r2SCAN+rVV10 gives the etch step (*Si)GeBr3 + HBr(g) → *SiH + GeBr4(g) (HBr breaking the last Ge-Si back bond) on Si(111), with one H on each top Si atom (1.15 nm² cell) (remark: this method missed its lab check on barriers) an activation energy from the adsorbed state of 2.10 eV, a saddle-point energy relative to the separated-reactant asymptote of 1.86 eV, an E_a,rev (from adsorbed products) of 2.15 eV and a maximum energy increase from any state to any later state along the reaction path, counting desorption of 2.10 eV.

RPBE on rescaled PBEsol geometries gives the solute Co on the (111) surface of Cu (Fm-3m) (unreconstructed, with the B step (close-packed, with a triangular microfacet), on the vicinal (332) surface with terraces 11.7 Å wide, one Co per 7.6 Å of step, with Co in place of a top-layer Cu atom in the terrace's middle) a Co site moment, m(Co) of 1.6 Bohr magnetons.